DFT results

- a-SiO$_{2}$ with 4.1 surface OH sites per nm², band of the antisymmetric Si-Cl stretch of Cl bonded to Si (one mode per cell) at the reacting site after the step O-H* + SiHCl3 → O-SiHCl2* + HCl, A$_{cell}$ = 1.5 nm²: r2SCAN+rVV10 (remark: such values missed their lab check in r2SCAN+rVV10; one small patch, and a learned potential made the glass; the product may have lower forms) harm. freq. 579 cm^-1, harmonic frequency of the deuterated isotopologue (D replacing H) 545 cm^-1
- beta-Si3N4 in P63/m, C on Si's site next to Hf on Si's site, charge -3, C1 symmetry, local vibrational mode: the highest of 2 found about its light atoms, mainly a stretch of N-C: PBEsol at r2SCAN's lattice (remark: the defect has a further local mode, which wasn't calculated) harm. freq. 1274 cm^-1
- diamond cubic Si in Fd-3m, Sb on Si's site next to interstitial C, charge +1, Cs symmetry, local vibrational mode: the 2nd highest of 3, mainly a stretch of Si-C: r2SCAN meta-GGA harm. freq. 951 cm^-1, harmonic frequency calculated in the 64-atom host supercell with one k-point 950 cm^-1, harmonic frequency with ¹³C substituted for ¹²C at the defect C atom 923 cm^-1, harmonic wavenumber for ²⁸Si → ³⁰Si substitution at a site 1.73 Å from the C atom of the defect 944 cm^-1
- hydroxylated monoclinic HfO2(001), with 7.6 bridging OH per nm², band of the O-H stretch of OH bonded to two Hf (one mode per cell) at the reacting site before the step O-H* + SiMe3(NMe2) → O-SiMe3* + HNMe2, 1.1 nm² cell: DFT (PBEsol) (remark: such values missed their lab check in r2SCAN+rVV10) harm. freq. 3712 cm^-1
- hydrogen-covered (0001) face of 4H-SiC with bilayer-height steps, band of the bend of SiH bonded to three C (2 modes per cell) at the reacting site before the step H* + H* → H2(g) (at an atom of a step's edge and the lower terrace's nearest (C-H and Si-H); with very narrow terraces), A$_{cell}$ = 2.6 nm²: DFT (PBEsol) (remark: less sure, as it couples to atoms that were held) mean harmonic wavenumber weighted by IR intensity 758 cm^-1